optB86b-vdW predicts that CrRh4NiZn2 (space group P4/mmm) has a density of electronic states g(E) within roughly 0.2 eV on either side of the Fermi level of 1.278 states/eV per atom.